* Si: the Si(001) surface with 1 B, 2 Cl and 1 H added, structure 7cc169: PBEsol energy difference ΔE with respect to the starting configuration -0.74 eV
* HfO2: monoclinic HfO2 with 1 C and 1 F added, and 3 O removed, in charge state −1, structure 7f0ef7: r2SCAN energy difference ΔE with respect to the starting configuration -0.81 eV
* SiC: 4H-SiC with 2 Al and 1 C added, and 3 Si removed, in charge state −2, structure 1c3fd0: PBEsol energy difference ΔE with respect to the starting configuration -0.09 eV
* α-quartz SiO2 with 2 extra O and 2 extra H (configuration 043125): PBEsol energy difference ΔE with respect to the starting configuration 0.64 eV